Computed values

Compound; Space group; System; Functional; Result
layered LiRhO2; R-3m; temperature: 300; r2SCAN; "lattice contribution to the thermal conductivity at 300 K, maximized over direction (Boltzmann equation, r2SCAN functional) 8.20 W m-1 K-1; lattice contribution to the thermal conductivity at 300 K (directional average, single isotope per element, r2SCAN + BTE) 6.44 W m-1 K-1; four-phonon (4ph) share of scattering among the phonons responsible for heat transport at 300 K from the Peierls–Boltzmann equation in r2SCAN 32 %; phonon MFP at 50% of cumulative κL at 300 K from the Boltzmann transport equation with r2SCAN 8.1 nm"
FeAsTe; P2₁/c; temperature: 300; r2SCAN; "lattice contribution to the thermal conductivity at 300 K, maximized over direction (Boltzmann equation, r2SCAN functional) 19.32 W m-1 K-1; lattice contribution to the thermal conductivity at 300 K (directional average, single isotope per element, r2SCAN + BTE) 18.25 W m-1 K-1; four-phonon (4ph) share of scattering among the phonons responsible for heat transport at 300 K from the Peierls–Boltzmann equation in r2SCAN 2 %; phonon MFP at 50% of cumulative κL at 300 K from the Boltzmann transport equation with r2SCAN 93.0 nm; phononic thermal conductivity κph parallel to the crystallographic a axis at 300 K from the BTE at the r2SCAN level 17.45 W m-1 K-1; κ_lat,b (300 K, BTE, r2SCAN) 18.14 W m-1 K-1"
Li₃WO₃N; Pmn2₁; -; r2SCAN; "lattice contribution to the thermal conductivity at 300 K, maximized over direction (Boltzmann equation, r2SCAN functional) 16.26 W m-1 K-1; phonon MFP at 50% of cumulative κL at 300 K from the Boltzmann transport equation with r2SCAN 58.8 nm; lattice contribution to the thermal conductivity at 300 K (directional average, single isotope per element, r2SCAN + BTE) 12.93 W m-1 K-1; four-phonon (4ph) share of scattering among the phonons responsible for heat transport at 300 K from the Peierls–Boltzmann equation in r2SCAN 6 %"